L10 FePt in P4/mmm, +2% uniaxial strain along [100] by PBEsol+DMFT => largest paramagnetic-state d-shell local moment at long times 2.711 Bohr magnetons, largest equal-time local magnetic moment of any d shell 2.899 Bohr magnetons